Simulation summary

compound	symmetry	functional	remark	result
SnGa4Sb2Te(112) surface	I-42m	DFT-r2SCAN	may be polar	surface energy σ 0.62 J m⁻²
thortveitite-type Ca2As2O7	-	r2SCAN+rVV10	-	calculated bandgap energy 4.46 eV